calcium ferrite-type O$_{4}$Sc$_{2}$Sr / r²SCAN + SOC / r²SCAN bandgap including SOC 4.01 eV
AsCaZn (space group C2/m, no. 12) / DFT (r2SCAN) / E$_{form}$ -0.90 eV per atom
B$_{2}$EuF$_{8}$ (space group C2/m, no. 12) / DFT (r2SCAN) / opposite-spin valence band edge below the VBM 6.51 eV / energy of the other spin channel's band edge above the conduction band minimum 0.60 eV
Rb$_{3}$Sb$_{2}$ScTe$_{6}$ (space group C2/m, no. 12) / r²SCAN+rVV10 / zz component of the Sc electric-field-gradient tensor in its principal axis system 0.61 ×10²¹ V/m² / Sc-site field-gradient asymmetry parameter 0.22 / absolute value of the nuclear quadrupole coupling constant of scandium 3.23 MHz / highest zero-field quadrupole resonance frequency of the Sc nuclei 0.689 MHz / zz component of the Sb electric-field-gradient tensor in its principal axis system -0.75 ×10²¹ V/m² / Sb-site field-gradient asymmetry parameter 0.09